Computed values

Compound & Space group & Method & Remark & Result \\
\hline
W₂Mn₃Au & #194 & MACE-MPA-0 (machine-learned potential) & - & E_form 0.17 eV/atom \\
Ca₂CdPBi & #36 & DFT (LDA) & doubtful: the gap is so narrow that the bands may be crossed or inverted & theoretical minimum direct band gap 0.199 eV \\